{"formula": "[YBr(H2O)7]²⁺(aq)", "case": "SAPR-8, S = 0", "xc": "ωB97M-V/SMD//B3LYP-D4 with no outer waters", "Wiberg bond order from Y to Br": 0.57, "lowest Wiberg bond order from Y to water": 0.30, "highest Wiberg bond order from Y to water": 0.32}